{"formula": "indium monosulfide (InS)", "case": "2D sheet, uniaxially strained in-plane by -0.75%, normal to a shortest lattice vector", "xc": "r2SCAN", "ionization energy [eV]": 6.64}
{"formula": "ordered Zr0.25Ti0.75S2", "case": "2D sheet", "xc": "PBE", "ionization energy [eV]": 5.97}